{"compound": "otherwise H-covered Si(001)-2×1", "system": "reaction SiH2Cl2(g) → SiHCl2* + H* (dissociative adsorption) at neighbouring atoms of two dimers in one row (bare Si and bare Si), 2.36 nm² cell", "method": "rev-vdW-DF2//r2SCAN+rVV10", "remark": "not checked against measurements", "precursor-state adsorption energy before reaction (negative = bound) [eV]": -0.47, "ΔE_rxn from the separated reactants to the product [eV]": -2.57}
{"compound": "H-covered AlN(000-1)", "system": "reaction Ga(CH3)3(g) + H* → Ga(CH3)2* + CH4(g) (exchange with a surface group; the molecule's C atom bonds to the surface group's H atom, and the rest of the molecule stays on the surface) at a surface N atom, H on three top atoms in four, 1.00 nm² cell", "method": "rev-vdW-DF2//r2SCAN+rVV10", "remark": "not checked against measurements", "precursor-state adsorption energy before reaction (negative = bound) [eV]": -1.50, "reaction energy from separated reactants to separated products [eV]": -0.93, "pre-desorption reaction energy, from separated reactants to adsorbed products [eV]": -0.85}
{"compound": "clean Ge(001)-2×1", "system": "reaction SbH3(g) → SbH2* + H* (dissociative adsorption) at neighbouring atoms of two dimers in one row (bare Ge and bare Ge), 2.56 nm² cell", "method": "HSE06-D3(BJ)//r2SCAN+rVV10", "remark": "not checked against measurements", "precursor-state adsorption energy before reaction (negative = bound) [eV]": -1.03, "ΔE_rxn from the separated reactants to the product [eV]": -1.85}
{"compound": "α-cristobalite SiO2(101) surface with a single-silanol density of 4.9 nm⁻²", "system": "reaction O-H* + Hf(NEtMe)4 → O-Hf(NEtMe)3* + HNEtMe (first ligand exchange), lateral cell area of 1.63 nm²", "method": "RPBE//r2SCAN+rVV10", "remark": "not checked against measurements", "precursor-state adsorption energy before reaction (negative = bound) [eV]": 0.51, "reaction energy from separated reactants to separated products, best site found [eV]": -0.69}
{"compound": "pristine (101) facet of anatase TiO2", "system": "etch step SF4(g) → F (on 1 Ti) + SF3 (on 1 O) (SF4 breaking its S-F bond), 1.16 nm² slab model", "method": "HSE06-D3(BJ)//r2SCAN+rVV10", "remark": "not checked against measurements", "adsorption energy of the pre-reaction complex (negative if exothermic) [eV]": -0.96, "reaction energy ΔEr (product relative to isolated reactants) [eV]": -1.01}
{"compound": "clean surface of amorphous HfO2", "system": "etch step COF2(g) → COF (on 1 Hf and 1 O) + F (on 2 Hf) (COF2 breaking its C-F bond), A = 1.19 nm² per surface cell", "method": "r2SCAN+rVV10", "remark": "not checked against measurements; one patch of a glass that a learned potential made", "adsorption energy of the unreacted molecule (negative = exothermic) [eV]": -1.18, "ΔE from the separated reactants to the product [eV]": -2.99}
{"compound": "Si(001)-2×1 with H background coverage around the reaction site and one Ge surface atom at the nearest like site not bonded to that site", "system": "reaction SiHCl3(g) → SiHCl2* + Cl* (dissociative adsorption) at the two atoms of one dimer (bare Si and bare Si), lateral cell area of 2.36 nm²", "method": "rev-vdW-DF2//r2SCAN+rVV10", "remark": "not checked against measurements", "precursor-state adsorption energy before reaction (negative = bound) [eV]": -0.38, "ΔE_rxn from the separated reactants to the product [eV]": -2.27}
{"compound": "m-ZrO2(-111), clean surface", "system": "etch step *ZrBr + HBr(g) → *ZrBr-Br + H (on 1 O) (HBr splitting its H-Br bond; once the site has reacted with 1 HBr), A = 1.33 nm² per surface cell", "method": "HSE06-D3(BJ)//r2SCAN+rVV10", "remark": "not checked against measurements", "adsorption energy of the unreacted molecule (negative = exothermic) [eV]": -0.78}